Computed values

According to DFT-r2SCAN, LuNi₂Al₃ [No. 191] has a ħω_p,a of 3.9 eV and a c-axis plasma frequency of 5.0 eV. At the DFT-r2SCAN level, Sr₂Cu₂Zn [No. 71] shows an intraband plasma frequency Ωp of 4.1 eV, a square root of the mean-square Fermi velocity of 0.56 ×10⁶ m/s, a N(EF) for both spins of 0.49 per eV per atom, a total e–ph coupling constant of 0.40, a λtr of 0.40 and a λtr-weighted median phonon energy of 8.9 meV. At the DFT-r2SCAN level, Sc₃Cu₄Ge₂Si₂ [No. 71] shows an intraband plasma frequency Ωp of 3.2 eV, a square root of the mean-square Fermi velocity of 0.59 ×10⁶ m/s, a logarithmic moment ωln of the Eliashberg function of 21 meV, a root-mean-square phonon energy ħω_2 weighted by electron–phonon coupling of 25 meV, an electron-phonon coupling constant λ times mean square phonon energy of 81 meV² and an energy below which phonons contribute 50% of the EPC constant λ of 23 meV. At the DFT-r2SCAN level, YbMgGa₄ [No. 187] shows an intraband plasma frequency Ωp of 3.0 eV, a square root of the mean-square Fermi velocity of 0.52 ×10⁶ m/s, a N(EF) for both spins of 0.24 per eV per atom, a total e–ph coupling constant of 0.17, a λtr of 0.19 and a λtr-weighted median phonon energy of 14 meV. At the DFT-r2SCAN level, CrB-type HfAl [No. 63] shows a ħω_p,a of 6.5 eV, a plasma energy ħω_p in the b direction of 3.6 eV and a c-axis plasma frequency of 3.8 eV. At the DFT-PBEsol level, Co₈Sn [No. 139] shows a plasma frequency of the majority-spin carriers of 4.2 eV, a Fermi-level DOS of majority-spin electrons of 0.22 per eV per atom, an electron-phonon coupling strength in the majority-spin channel of 0.10, a λtr (majority spin) of 0.10, a plasma frequency of the minority-spin carriers of 2.0 eV and a minority-spin electronic density of states N_↓(EF) of 1.01 per eV per atom. According to DFT-PBEsol, NbB₃ [No. 15] has an intraband plasma frequency Ωp of 4.8 eV, a square root of the mean-square Fermi velocity of 0.58 ×10⁶ m/s, a N(EF) for both spins of 0.22 per eV per atom, a total e–ph coupling constant of 0.40, a λtr of 0.42 and a λtr-weighted median phonon energy of 29 meV. At the DFT-r2SCAN level, SmRhGe [Pnma] shows an intraband plasma frequency Ωp of 3.0 eV, a square root of the mean-square Fermi velocity of 0.37 ×10⁶ m/s, a logarithmic moment ωln of the Eliashberg function of 11 meV, a root-mean-square phonon energy ħω_2 weighted by electron–phonon coupling of 14 meV, an electron-phonon coupling constant λ times mean square phonon energy of 100 meV² and an energy below which phonons contribute 50% of the EPC constant λ of 12 meV. At the DFT-r2SCAN level, ZrTi2N [Cmmm] shows an intraband plasma frequency Ωp of 3.5 eV, a square root of the mean-square Fermi velocity of 0.44 ×10⁶ m/s, a logarithmic moment ωln of the Eliashberg function of 29 meV, a root-mean-square phonon energy ħω_2 weighted by electron–phonon coupling of 38 meV, an electron-phonon coupling constant λ times mean square phonon energy of 330 meV² and an energy below which phonons contribute 50% of the EPC constant λ of 28 meV. According to DFT-r2SCAN, LuCuIn [P-62m] has an intraband plasma frequency Ωp of 4.1 eV, a square root of the mean-square Fermi velocity of 0.65 ×10⁶ m/s, a N(EF) for both spins of 0.31 per eV per atom, a total e–ph coupling constant of 0.25, a λtr of 0.32 and a λtr-weighted median phonon energy of 11 meV. At the PBEsol with spin–orbit coupling level, HfRuIrIn [F-43m] shows an intraband plasma frequency Ωp of 1.7 eV, a square root of the mean-square Fermi velocity of 0.41 ×10⁶ m/s, a N(EF) for both spins of 0.11 per eV per atom, a total e–ph coupling constant of 0.04, a λtr of 0.04 and a λtr-weighted median phonon energy of 16 meV. According to DFT-r2SCAN, YCu₂Ge₂ [No. 139] has an intraband plasma frequency Ωp of 4.8 eV, a square root of the mean-square Fermi velocity of 0.79 ×10⁶ m/s, a N(EF) for both spins of 0.23 per eV per atom, a total e–ph coupling constant of 0.27, a λtr of 0.27 and a λtr-weighted median phonon energy of 15 meV.